* strontium gold gallium silicide Sr2Au4GaSi3 (P-4m2, #115): r²SCAN electronic DOS at the Fermi energy 0.37 per eV per atom
* Fr2NiI5 (I4mm): r²SCAN+U+rVV10 ab-plane hole mass 1.0 m_0, mh* along c 7.6 m_0